Computed values

r²SCAN+rVV10 predicts that rhombohedral intermetallic Sc3Ni2 (R-3, #148) has a magnetic moment per atom of 0.00 Bohr magnetons per atom. r²SCAN gives hexagonal intermetallic ZrNiIn (P-62m, #189) a magnetic moment per atom of 0.00 Bohr magnetons per atom. r²SCAN+rVV10 gives B2AsP (I-42d) a magnetic moment per atom of 0.00 Bohr magnetons per atom. r²SCAN gives monoclinic Al2Sr2SiO7 (P2_1, #4) a magnetic moment per atom of 0.00 Bohr magnetons per atom. r²SCAN gives Cu2MgSiSeS3 (Cm) a magnetic moment per atom of 0.00 Bohr magnetons per atom. r²SCAN+rVV10 gives tetragonal lead aluminum telluride (PbAl2Te4) (P4/nbm, #125) a magnetic moment per atom of 0.00 Bohr magnetons per atom. GGA-PBEsol predicts that tetragonal lanthanum ruthenium silicide (LaRu2Si2) (I4/mmm, #139) has a magnetic moment per atom of 0.00 Bohr magnetons per atom. r²SCAN+U predicts that orthorhombic CaNiCrO9P2 (Pnma, #62) has a magnetic moment per atom of 0.00 Bohr magnetons per atom. HSE06+D3 gives rhombohedral AlSbO3 (R-3, #148) a magnetic moment per atom of 0.00 Bohr magnetons per atom. r²SCAN gives cubic intermetallic Li2NiGa (F-43m, #216) a magnetic moment per atom of 0.00 Bohr magnetons per atom. r²SCAN+rVV10 predicts that orthorhombic intermetallic Ba3Ga4 (Immm, #71) (remark: the magnetic order is undecided) has a magnetic moment per atom of 0.04 Bohr magnetons per atom. HSE06 predicts that triclinic yttrium uranium oxide (Y9U5O28) (P-1, #2) (remark: the magnetic order is undecided) has a magnetic moment per atom of 0.02 Bohr magnetons per atom. r²SCAN predicts that YAuAl2 (Cmcm) has a magnetic moment per atom of 0.00 Bohr magnetons per atom. HSE06 predicts that HgSnS (Pmn21) has a magnetic moment per atom of 0.00 Bohr magnetons per atom. HSEsol gives rhombohedral TaCu3Te3S (R3m, #160) a magnetic moment per atom of 0.00 Bohr magnetons per atom. r²SCAN predicts that trigonal magnesium beryllium arsenide (MgBe2As2) (P-3m1, #164) has a magnetic moment per atom of 0.00 Bohr magnetons per atom. HSE06 gives CsAcNb2O7 (P4/mmm) a magnetic moment per atom of 0.00 Bohr magnetons per atom. r²SCAN gives orthorhombic vanadium cobalt phosphide (VCoP) (Pnma, #62) a magnetic moment per atom of 0.00 Bohr magnetons per atom. r²SCAN gives monoclinic lanthanum gallium germanide (La2Ga2Ge3) (C2/m, #12) a magnetic moment per atom of 0.00 Bohr magnetons per atom. HSEsol gives Bi4O7 (P-1) a magnetic moment per atom of 0.00 Bohr magnetons per atom. r²SCAN gives AlHf3C2 MAX phase a magnetic moment per atom of 0.00 Bohr magnetons per atom. GGA-PBEsol predicts that cubic scandium osmium germanide (Sc4Os7Ge6) (Im-3m, #229) has a magnetic moment per atom of 0.00 Bohr magnetons per atom. r²SCAN+rVV10 gives orthorhombic intermetallic In2Pb3Bi2 (Pnnm, #58) a magnetic moment per atom of 0.00 Bohr magnetons per atom. r²SCAN predicts that monoclinic cesium copper selenide (CsCuSe2) (P2_1/c, #14) has a magnetic moment per atom of 0.00 Bohr magnetons per atom.